Calculated properties

1. HfIr2B2 in I4/mmm: r2SCAN+rVV10 density of states N(E) averaged over approximately EF ± 0.2 eV 0.221 states/eV per atom
2. TiMoTe4 in P-6m2: DFT (LDA) density of states N(E) averaged over approximately EF ± 0.2 eV 0.375 states/eV per atom, Hill-averaged shear modulus GH 23.76 GPa, VRH Young's modulus 60.76 GPa, elastic tensor component C11 96.02 GPa, elastic tensor component C12 38.40 GPa, elastic tensor component C13 24.67 GPa